Computed values

WC run on Li2MgCdBiSb [Pmm2] (remark: doubtful: it includes the strain energy of another functional's geometry) finished: energy of mixing from Li2MgCdBi2 and Li2MgCdSb2 in the P-4m2 structure = 2.814 meV/atom
HSE06+BSE run on Mg4SeO3 [Pm-3m] finished: refractive index at 589 nm with excitons = 2.084